At the DFT (PBEsol) level, In3N2As (#119) shows a volume of 19.1 Å³ per atom.
According to SCAN, SrCrF6 (#225) has a density of states within about 0.2 eV of the Fermi level of 0.976 states/eV per atom, a spin polarisation near the Fermi level of 100 % and a largest spin moment on one atom of 1.983 μB.
According to DFT (PBEsol), NaRuBiSbO6 (#146) (-1.2% (0001) biaxial strain) has a density of states within about 0.2 eV of the Fermi level of 0.444 states/eV per atom, a spin polarisation near the Fermi level of -95.76 %, a largest spin moment on one atom of 0.783 μB, an energy relative to the unstrained cell of 2.843 meV/atom and a mean in-plane stress, positive in tension of -2.740 GPa.
According to r2SCAN meta-GGA, La4RuNi3 (Pmm2) (remark: doubtful: it relaxed to a cell whose proportions differ from the given one's by over 8%) has a volume of 22.9 Å³ per atom.
At the r2SCAN meta-GGA level, VAu3 (#139) (remark: not the ground state) shows a magnetic moment of 0.66 μB per atom.
According to TM, Ni5Ag3 (#69) has a magnetic moment of 0.32 μB per atom.
At the r²SCAN+D3(BJ) level, TeSe2 (#92) shows a formation energy of 0.11 eV per atom.
At the PBEsol+DMFT level, InCr4NiSe8 (F-43m) (+0.75% uniaxial strain along [001]) shows a calculated band gap of 0.33 eV.
According to TPSS, MgHgZnTe3 (#44) (applied [010]–[001] shear of +5.4%) has an electron effective mass of 0.08 electron masses.
According to r2SCAN meta-GGA, Mo6SnPb (#200) (+0.75% (001) biaxial strain) has a volume of 17.0 Å³ per atom.
According to DFT-LDA, VZrCN (#160) has a density of states within about 0.2 eV of the Fermi level of 0.458 states/eV per atom and a mean Fermi velocity of 3.925 10⁵ m/s.
At the HSE06 hybrid DFT level, Cu2CdGeTe4 (I-4) (on the lattice of Cu2ZnGeTe4) shows a calculated smallest direct gap of 0.693 eV.